{"formula": "TaNbW2", "sg": "F-43m", "case": "Zr substituting for Ta, 12.5% Zr", "xc": "HISS", "density of states within about 0.4 eV of the Fermi level [states/eV per atom]": 0.634}
{"formula": "Hg5Mn2", "case": "(100)-oriented film, thickness ~10 Å, Ag replacing the outermost Hg atoms", "xc": "PBEsol", "density of states within about 0.2 eV of the Fermi level [states/eV per atom]": 0.594, "spin polarisation near the Fermi level [%]": -34.01, "largest spin moment on one atom [μB]": 3.958}
{"formula": "AuCo2V2 (100)", "sg": "P4/mbm", "case": "13.6-Å-thick slab", "xc": "rev-vdW-DF2", "density of states within about 0.2 eV of the Fermi level [states/eV per atom]": 1.323}
{"formula": "MoReS8Sn2", "sg": "P1", "case": "Sb_Sn (site 1 of 2), site fraction 1/6", "xc": "PET-MAD-S 1.6 (machine-learned potential)", "remark": "doubtful: it includes the strain energy of another functional's geometry", "substitution energy [eV]": 0.54}
{"formula": "In4AlGaAs4Sb2", "sg": "C2/m", "xc": "PET-OMAD-S (machine-learned potential)", "bulk modulus [GPa]": 63}
{"formula": "IrLa2Mg4Rh (010)", "sg": "Amm2", "case": "4.1-Å-thick slab", "xc": "r²SCAN+SOC", "work function [eV]": 3.03}
{"formula": "Al4Cu2IrNi", "sg": "Cmm2", "case": "Ag_Ir, site fraction 1/4", "xc": "r2SCAN", "substitution energy [eV]": 2.92}
{"formula": "CdZn2STe2", "sg": "P3m1", "case": "(11-20) surface, 6.4 Å film", "xc": "HSE06", "calculated smallest direct gap [eV]": 2.559}